DFT results

With HSE, we obtain for PbLu₂Se₄ (space group C2/m, monoclinic) a calculated band gap Eg of 2.62 eV.
With HSE, we obtain for aluminium vanadate (space group I4̄, tetragonal) a calculated band gap Eg of 5.02 eV.